{"compound": "LiIr₄Pt₂Cu", "space_group": "P3m1, trigonal", "method": "r2SCAN meta-GGA", "volume per atom [Å3/atom]": 14.0}
{"compound": "Ba₂BiScO₆", "space_group": "Fm-3m, cubic", "method": "r²SCAN+rVV10", "volume per atom [Å3/atom]": 14.6}
{"compound": "LuBi2ReO8", "space_group": "C2", "method": "r2SCAN meta-GGA", "volume per atom [Å3/atom]": 21.2}
{"compound": "CaCl2-type PtO₂", "method": "HSE06 hybrid DFT", "volume per atom [Å3/atom]": 10.6}